* Ta2WMoO11 (R3m), sheet, 1 layer: LDA (remark: doubtful) ionization potential (IP) 9.17 eV